Mg2HgZn2Se5 (R3m) was studied in DFT-HSE06, where its calculated direct gap Eg,dir equals 1.502 eV. Co4Ni5Pt (Amm2) was studied in SOGGA11 (remark: doubtful: it includes the strain energy of another functional's geometry), where its E_form equals 0.02 eV per atom. VRuCoGa (P4mm, no. 99) was studied in PET-OMat-S (machine-learned potential), where its lowest optical phonon frequency at Γ (imaginary shown as negative) equals 151.5 cm⁻¹. Within rVV10, C₃HClTe₃ (P2₁/c, no. 14) (P = 2 GPa) is found to have a hole eff. mass (directional harmonic avg.) of 1.077 m_e. C₆H₈N₁₀O₁₀ (P1̄, no. 2) (P = 3 GPa) was studied in mBJ, where its calculated energy band gap equals 2.81 eV. Within N12, GaIn₅As₃Sb₃ (Pmm2, no. 25) (+2.4% uniaxial strain parallel to [100]) is found to have an E_strained − E_unstrained of 3.506 meV per atom and an axial stress under uniaxial loading (tensile positive) of 1.488 GPa. BiSeI (P21/m) (+1% biaxial strain in the (100) plane) was studied in r2SCAN+D3(BJ), where its electron band mass equals 0.26 m_e. C₃₄H₁₆ (P2₁/c, no. 14) was studied in HSE06+D3 (remark: doubtful), where its hole eff. mass (directional harmonic avg.) equals 2.984 m_e. Within DFT-r2SCAN, KSbBr₄ (C2/m, no. 12) (remark: doubtful: it includes the strain energy of another functional's geometry) is found to have an E_form of -1.22 eV per atom. Within DFT (LDA), alpha-AgGaO₂ (-0.8% uniaxial strain parallel to [0001]) (remark: doubtful) is found to have a hole eff. mass (directional harmonic avg.) of 0.602 m_e. Within HSE06+D3(BJ), Ga₄Al₄TeSe₇ (P3m1, no. 156) (ε_biax = -0.75% in the (0001) plane) is found to have a calculated energy band gap of 1.25 eV. Within vdW-DF2, Pd₆NiAg (P4/mmm, no. 123) (-0.5% uniaxial strain parallel to [001]) (remark: doubtful) is found to have a net magnetic moment μ of 0.16 μB/atom. Y₃BiO₆ (R3̄, no. 148) was studied in MACE-MPA-0 (machine-learned potential), where its E_form equals -3.06 eV per atom. InGeTe₃ (P3̄1m, no. 162) was studied in DFT-HSE06, where its calculated direct gap Eg,dir equals 1.312 eV. Within revM06, C₈H₂₆Al₂N₄ (P1̄, no. 2) (P = 4.5 GPa) is found to have a calculated energy band gap of 7.03 eV. RbCuFeTe₂ (I4̄m2, no. 119) was studied in DFT (LDA) (remark: not the ground state), where its calculated energy band gap equals 0.00 eV.